r2SCAN+rVV10 predicts that P-62m Yb3Si5(10-10) on P63/mmc SrIn2P2(0001) (remark: this method failed a lab check: work of separation) has a work of separation of 1.88 J/m².

r²SCAN gives δ′-Ti2N [I41/amd] a net magnetic moment of 0.00 μB/atom.

r2SCAN+rVV10 predicts that P63/mmc K3P(0001) grown on Fd-3m Ge(100) has a work of separation of 1.18 J/m², a shortest distance across of 2.39 Å and an interface dipole of -2.91 eV.

r2SCAN+rVV10 with HSE06 band edges gives P42/mbc SeO2(100) with a P-3m1 MgAl2C2(10-11) overlayer a valence offset (film less substrate) of 3.37 eV and a conduction offset (film less substrate) of 0.879 eV.

r2SCAN+rVV10 predicts that Fm-3m TaC(100) grown on Pm-3m CuAu3(100) has a work of separation of 2.22 J/m², a shortest distance across of 2.00 Å and a contact potential of -1.39 eV.

HSE06 with r2SCAN's spin-orbit shift predicts that a MoxW1−xSe2 (x = 0.5)/ZrNCl heterobilayer has a calculated lower sheet's gap of 2.88 eV and a calculated upper sheet's gap of 1.76 eV.

r2SCAN+rVV10 with HSE06 band edges predicts that Fd-3m Si(100) with a R3m CsGeI3(11-20) overlayer has a valence offset (film less substrate) of 0.195 eV and a conduction offset (film less substrate) of 0.148 eV.

r2SCAN+rVV10 predicts that Cmcm ScGe(010) grown on Pm-3m LaZn(110) has a work of separation of 1.80 J/m², a shortest distance across of 2.46 Å and a contact potential of -0.345 eV.

r2SCAN+rVV10 predicts that Pm-3m HoRh(111) grown on Fm-3m Au(111), coincidence cell 2 has a work of separation of 2.95 J/m², a shortest distance across of 2.64 Å and a contact potential of -1.25 eV.

HSE06+SOC predicts that the junction between In0.6875Al0.125Ga0.1875As0.125P0.875 and InxAl1−xAs (x = 0.6875) grown on In0.625Al0.375As(001) has an electron barrier from the first layer into the second of -0.193 eV, a hole barrier from the first layer into the second of -0.163 eV, a calculated first layer's gap of 1.35 eV and a calculated second layer's gap of 0.990 eV.

r2SCAN+rVV10 with HSE06 band edges predicts that Pm-3m BaSnO3(110) with a P42/nmc Zn3P2(100) overlayer, coincidence cell 2 has a valence offset (film less substrate) of 2.97 eV and a conduction offset (film less substrate) of 1.56 eV.

r2SCAN+rVV10 with HSE06 band edges predicts that P-3m1 ZrS2(0001) with a Pnma GeS(100) overlayer has a valence offset (film less substrate) of 1.32 eV and a conduction offset (film less substrate) of 1.33 eV.

r2SCAN+rVV10 gives a HfNCl/SnSe2 heterobilayer a binding energy of 12.3 meV/Å², a spacing of 3.50 Å and an interface dipole of -0.0571 eV.

r2SCAN+rVV10 predicts that Cmc21 Si2N2O(110) grown on R-3m Bi2Se3(0001) has a work of separation of 0.495 J/m², a shortest distance across of 2.47 Å and an interface dipole of 1.22 eV.

r2SCAN+rVV10 gives Pnma GeS(100) on Fm-3m LaP(100) a work of separation of 0.912 J/m², a shortest distance across of 2.54 Å and an interface dipole of 0.769 eV.

r2SCAN+rVV10 predicts that R3m InSe(0001) grown on R-3m NaHoS2(0001) has a work of separation of 0.297 J/m², a shortest distance across of 3.16 Å and an interface dipole of 0.770 eV.

r2SCAN+rVV10 with HSE06 band edges gives F-43m GaP(110) with a Fddd Sc2S3(001) overlayer a valence offset (film less substrate) of -1.19 eV and a conduction offset (film less substrate) of -1.47 eV.

r2SCAN+rVV10 gives MoS2 monolayer supported on Ti3C2Cl2 a unrelaxed work of separation of 0.306 J/m², a spacing of 3.19 Å, a work function of the contact of 4.54 eV and a change of vacuum level on adding the sheet of 0.180 eV.

r2SCAN with HSE06 band edges gives Ni3Cd on amorphous SiO2 (remark: a learned potential made the glass; doubtful) a hole barrier of 5.36 eV.

r2SCAN+rVV10 with HSE06 band edges predicts that C2/m HgCdO2(100) with an I-42d CuAlS2(101) overlayer has a valence offset (film less substrate) of 1.00 eV and a conduction offset (film less substrate) of 2.29 eV.

r2SCAN+rVV10 predicts that P63/mmc Zn(10-10) grown on P3221 SiO2(10-10) has a shortest distance across of 2.03 Å.

r2SCAN+rVV10 predicts that P63/mmc Nb2AlC(0001) grown on Fm-3m Cu(111), coincidence cell 2 has a work of separation of 4.28 J/m², a shortest distance across of 2.54 Å and a contact potential of -0.148 eV.

r2SCAN+rVV10 predicts that P-1 Ca2V2O7(001) on I-42d CuInS2(110) has a work of separation of 0.569 J/m², a shortest distance across of 2.23 Å and an interface dipole of -1.09 eV.

r2SCAN+rVV10 gives P63/mmc LiO(11-20) grown on Pnma Sb2S3(100) a work of separation of 0.387 J/m², a shortest distance across of 2.33 Å and an interface dipole of -0.761 eV.